First-principles data

At the DFT-PBE level, Sc₂InN₃ (Immm) shows a computed largest gap near E_F of 1.148 eV and a computed ε(lowest unoccupied) − ε(highest occupied) of 1.148 eV. At the DFT-PBEsol level, the (11-20) facet of VNbN₂ (P-6m2) (7.1 Å film) shows a net magnetic moment μ of 0.18 μB per atom. At the PBEsol+D3(BJ) level, the (100) facet of ordered In₀.₂Ga₀.₂Al₀.₆As (Imm2) (6.1 Å film) shows an ionization energy of 4.98 eV. At the DFT-PBE level, the (010) facet of Rh2O3(II)-type indium oxide (8.4 Å film) shows a γ_surf of 1.23 J m⁻². According to DFT-PBEsol, Pb_Ga (site 2 of 3) in ordered Ga₀.₃₇₅Al₀.₆₂₅N (P3m1) (16.7% Pb) has a cell parameter a of 3.160 Å, a length of lattice vector c of 20.70 Å, an average nearest-neighbor distance at the 4-coordinate dopant site of 2.269 Å and a relative variation of the volume per atom of 3.567 %. According to HSE03, C substituting for N (site 2 of 6) in Sc2YInAl2N6 (P1) (16.7% C) has a computed largest gap near E_F of 2.111 eV and a computed ε(lowest unoccupied) − ε(highest occupied) of 0.000 eV. At the DFT-PBEsol level, the (010) surface of monoclinic Cu2GeS3 (Cc) (16.7 Å film) shows a γ_surf of 0.50 J m⁻². According to DFT (LDA), Al₆P₂As₃Sb (Cm) has an electron band mass of 0.21 m₀. At the DFT (r2SCAN) level, the (100) facet of AgIn (C2/m) (11.9 Å film) shows an electronic density of states near the Fermi level (within about 0.2 eV) of 0.316 states/eV per atom. At the DFT-PBE level, the (010) surface of W2GeSi3 (Amm2) (6.9 Å film) shows an electronic density of states near the Fermi level (within about 0.2 eV) of 0.691 states/eV per atom. According to MACE-MPA-0+D3(BJ) (machine-learned potential), Cl_Se in ordered Sb₂Se₀.₅Te₂.₅ (P2/m) (1 in 4) has a substitution energy E_sub of -0.46 eV. At the DFT (LDA) level, the (10-10) facet of hafnium nitride (P6₃/mmc) (8.2 Å film) (remark: doubtful: it includes the strain energy of another functional's geometry) shows a γ_surf of 2.58 J m⁻². At the DFT (r2SCAN) level, NbVO5 (Pmn21) (remark: doubtful: it includes the strain energy of another functional's geometry) shows a formation enthalpy of -2.57 eV atom⁻¹. At the MACE-MPA-0 (machine-learned potential) level, MnPdTe₂ (P-3m1) shows an elastic tensor component C44 of 12.67 GPa, a VRH Poisson's ratio of 0.379, a v_L (polycrystal) of 2.904 km s⁻¹, a polycrystalline transverse sound velocity of 1.284 km s⁻¹ and a Debye temperature from elastic constants of 152.3 K. At the r²SCAN+rVV10 level, an atomically thin sheet of ordered Hf₀.₅Zr₀.₅S₂ (P2₁/m) (1 layer) shows a direction-averaged hole mass m_h (harmonic mean) of 0.269 m₀. At the DFT-PBEsol level, In_Sn⁰ in Ag₆InSn (P4/mmm) (32-atom cell) shows an electronic density of states near the Fermi level (within about 0.4 eV) of 0.312 states/eV per atom.